Simulation summary

Crystal  Space group  System  Theory  Remark  Result
Sc3TiN4 (scandium titanium nitride)  Pm-3m  Pb_Ti, sublattice concentration 1/4  DFT (PBE)  -  electronic DOS in a window of about ±0.4 eV centered on the Fermi energy 0.157 states/eV per atom
BiSbTe3  -  Sn_Sb in a sheet, sublattice concentration 1/4  HSE06 hybrid DFT  doubtful  workfunction 5.10 eV
Cu3In2AlO6 (copper indium aluminum oxide)  C2/m  (100) surface plane, film thickness 21.1 Å  DFT (PBEsol)  -  conduction band minimum below the vacuum level 5.53 eV
fluorite-type LuH2  Fm-3m  neutral Lu vacancy, 24-atom cell  DFT (PBEsol)  doubtful: the average over energy may be far from the value at the Fermi level itself, and can even change the other way  electronic DOS in a window of about ±0.4 eV centered on the Fermi energy 0.184 states/eV per atom
CFe2Li2S  P4mm  -  DFT (PBE)  doubtful  electronic DOS in a window of about ±0.4 eV centered on the Fermi energy 0.467 states/eV per atom
ZrTiVN3 (zirconium titanium vanadium nitride)  P3m1  (11-20) surface plane, film thickness 6.1 Å  DFT (PBE)  -  workfunction 2.83 eV
PtPdSi2  Pmn21  Ge substituting for Si (site 1 of 2), 1 in 16  DFT-LDA  -  a 3.521 Å; cell parameter along the b axis 5.569 Å; cell length c 5.971 Å; avg. dopant–NN distance (8 neighbors) 2.625 Å; ΔV/V (per-atom volumes) 0.533 %
θ-Al2O3(100) surface  -  film thickness 22.9 Å  HSE06@PBE  -  valence band maximum below the vacuum level 8.15 eV
InCu3O2 (indium copper oxide)  R-3m  -  DFT (PBEsol)  -  formation energy per atom -0.40 eV per atom
LiTiO2  I41/amd  (100) surface, 6.1 Å film  r2SCAN meta-GGA  -  electronic DOS in a window of about ±0.2 eV centered on the Fermi energy 0.185 states/eV per atom
W2MoCrN4 (tungsten molybdenum chromium nitride)  P-3m1  Ni_Cr, sublattice concentration 1/4  DFT-LDA  doubtful  substitution energy 1.49 eV
VCoNiSi3 (vanadium cobalt nickel silicide)  R3m  -  DFT (PBEsol)  doubtful  hole effective mass mh* harmonically averaged over directions 1.523 m0
B2 CoAl  Pm-3m  (110) surface, 18.1 Å film  DFT (PBE)  -  nearest-neighbor distance averaged over all atoms 2.445 Å; vertical distance between the film's topmost and bottommost nuclei 16.34 Å; shortest interatomic distance 2.396 Å
InAl3N2As2  Pm  -  PET-MAD-S 1.6 (machine-learned potential)  -  formation energy per atom -0.55 eV per atom
ordered TiNiGe0.5Si0.5  P21/m  -  PET-OMat-S (machine-learned potential)  -  cell volume per atom 13.6 Å³/atom
Ni2Ga3  P-3m1  (0001) surface, 14.8 Å film  rSCAN  -  electronic DOS in a window of about ±0.2 eV centered on the Fermi energy 0.251 states/eV per atom
rhombohedral CdO3Sn(11-20) surface  -  film thickness 8.2 Å  PBE0  -  conduction band minimum below the vacuum level 4.80 eV
Li2NbBiO6 (lithium niobium bismuth oxide)  R-3  (11-20) surface plane, film thickness 5.2 Å  HSE03  -  valence band maximum below the vacuum level 7.69 eV
La3GaBr3 (lanthanum gallium bromide)  Pm-3m  -  r2SCAN meta-GGA  -  formation energy per atom -1.72 eV per atom
PtSeTe  P3m1  (11-20) surface, 9.8 Å film  DFT-LDA  -  workfunction 4.98 eV
ordered Sn0.5Ge0.5Se  P21/m  2D sheet, 1-layer-thick film  DFT-LDA  -  calculated direct gap Eg,dir 1.076 eV
rock-salt ZrN  Fm-3m  -  RPBE  -  electronic DOS in a window of about ±0.4 eV centered on the Fermi energy 0.313 states/eV per atom
ZrMoN2 (zirconium molybdenum nitride)  P-6m2  (11-20) surface plane, film thickness 9.0 Å  DFT-LDA  -  electronic DOS in a window of about ±0.2 eV centered on the Fermi energy 0.663 states/eV per atom
ordered W0.5Mo0.5S1.5Se0.5  R3m  Br_Se, biaxially strained by -1.5% in the ordered crystal's own (0001) plane, 1 out of 4  rSCAN  doubtful: it includes the strain energy of another functional's geometry  substitution energy 1.45 eV